## Mn₁₆Ge₉ (I4/mmm)
DFT (r2SCAN) results
maximum local magnetic moment: 3.93 μ_B
magnetization: 0.00 T
magnitude of the spin polarisation P at the Fermi energy: 0.0 %
lowest energy among non-FM spin configurations, referenced to FM: -189 meV per magnetic atom

## cubic double perovskite Sr₂CrMoO₆
hybrid DFT (HSE06) results
maximum local magnetic moment: 2.35 μ_B
magnetization: 0.00 T
lowest energy among non-FM spin configurations, referenced to FM: -35 meV per magnetic atom

## LiFeScS3 (R3c)
r²SCAN+rVV10 results
maximum local magnetic moment: 3.39 μ_B
magnetization: 0.00 T
lowest energy among non-FM spin configurations, referenced to FM: -105 meV per magnetic atom

## KRuO2F (I41/a)
r²SCANh results
maximum local magnetic moment: 0.96 μ_B
magnetization: 0.00 T

## full-Heusler Co₂HfSi
DFT (PBE) results
maximum local magnetic moment: 1.05 μ_B
magnetization: 0.44 T
magnitude of the spin polarisation P at the Fermi energy: 98 %
lowest energy among non-FM spin configurations, referenced to FM: 64 meV per magnetic atom

## Li3Ni4RuO8 (R-3m)
DFT (r2SCAN) results
maximum local magnetic moment: 1.68 μ_B
magnetization: 0.08 T
magnitude of the spin polarisation P at the Fermi energy: 100 %
lowest energy among non-FM spin configurations, referenced to FM: -62 meV per magnetic atom

## Mg2CoWO6 (R3)
r²SCAN+U results
maximum local magnetic moment: 2.59 μ_B
magnetization: 0.00 T
lowest energy among non-FM spin configurations, referenced to FM: -9 meV per magnetic atom

## Ni2O3 (R-3c)
DFT (r2SCAN) results
maximum local magnetic moment: 1.47 μ_B
magnetization: 1.02 T